Task: estimate the SOGGA result for Br substituting for Te (site 2 of 7) in HfPd3Te7Se [P3m1] (1 in 21) (remark: doubtful: it includes the strain energy of another functional's geometry).
Answer: substitution energy -0.24 eV

Q: What does r2SCAN meta-GGA give for Sb incorporated on the Pb sublattice in PbCdSn₂Te₄ [P2/m] (on 1 of 4 sublattice sites)?
A: The substitution energy is 1.13 eV.

Q: What does r2SCAN meta-GGA give for Sn incorporated on the Al sublattice in NiZnAl₄ [Fddd] (on 1 of 16 sublattice sites)?
A: The substitution energy is 0.49 eV.

Q: What does rVV10 give for Cl incorporated on the S sublattice (site 1 of 3) in Ti₃InS₆ [P-3m1] (on 1 of 24 sublattice sites)?
A: The substitution energy is -0.31 eV.